Task: estimate the HSE06 result for O interstitial near the amorphous Al2O3/amorphous In3GaZn2O8 interface (5.0 Å into the amorphous Al2O3 from interface 2, bonded to 2 Al + 1 O at charge 0, bonded to 3 Al at charge -2) (remark: one site in one model; its depth differs with its charge; this method missed its lab check).
Answer: isotropic O-17 hyperfine coupling of the atom with the most spin (charge state -1) -41.6 MHz

Q: What does HSE06 give for interstitial O near the interface of amorphous HfO2 on amorphous InGaZnO4 (0.7 Å into the amorphous InGaZnO4 from interface 2, bonded to 1 Hf + 1 In + 1 O at charge +1, bonded to 2 Hf + 1 In at charge -2) (remark: one site in one model; this method missed its lab check)?
A: The isotropic O-17 hyperfine coupling of the atom with the most spin (charge state +1) is -45.3 MHz.